First-principles data

| Crystal | Space group | System | Functional | Remark | Result |
|---|---|---|---|---|---|
| wurtzite GaN | P63mc | Pt on Ga's site, net spin 3 μB at charge 0 and 2 μB at charge -1 | DD-r²SCAN | such values missed their lab check | vertical emission energy if radiative (electron capture at charge 0) 0.52 eV; vertical photoionization energy (electron release from charge -1) 1.73 eV; vertical emission energy if radiative (hole capture at charge -1) 1.96 eV; vertical photoionization energy (hole release from charge 0) 3.17 eV |
| diamond cubic silicon | - | hydrogen at an interstitial site (Hᵢ), charge 0, spin 1/2, about D3d symmetry, nucleus: Si with 4 Si at 2.34 to 2.36 Å, 3.55 Å from the atom with the most spin, mean of 6 alike | PBEsol on HSE06 geometries | this charge is never the stable one; probably depends on the cell's size | net spin on the atom (in its Voronoi cell) 0.013 electrons |